Computed values

1. TiTaNbC3 in I4mm: DFT (r2SCAN) V/N 10.9 Å^3/atom
2. Ag2CuRh in #123: PET-OMat-S (machine-learned potential) lowest Γ-point phonon frequency excluding acoustic modes (imaginary reported as negative) 89.69 1/cm